crystal  symmetry  theory  result
triclinic BaCo$_{2}$RuO$_{5}$  P1  r2SCAN+U  magnetic moment per atom 0.00 μB/atom
hexagonal VCr$_{2}$P$_{3}$(11$\bar{2}$2) slab  P6$_{3}$/mcm  r2SCAN meta-GGA  workfunction 4.83 eV
monoclinic ScGaHfO$_{5}$  P2$_{1}$/m  r2SCAN meta-GGA  cell volume per atom 12.2 Å³/atom
monoclinic CaZr$_{5}$C$_{3}$  C2/m  r2SCAN meta-GGA  crystal density 5.37 g/cm³; energy relative to the most stable decomposition products 75 meV atom⁻¹; cohesive energy E$_{c}$ 6.59 eV/atom; electronic density of states at the Fermi level N(E$_{F}$) 0.45 per eV per atom
orthorhombic InBi  Pnnm  DFT (PBEsol)  E$_{form}$ 0.07 eV/atom
orthorhombic BaPdO$_{2}$  Pnma  HSEsol  cell volume per atom 18.2 Å³/atom
CeThO4  I41/amd  r2SCAN meta-GGA  magnetic moment per atom 0.00 μB/atom
monoclinic Au$_{3}$GaO$_{4}$  C2  r2SCAN meta-GGA  E$_{form}$ -0.64 eV/atom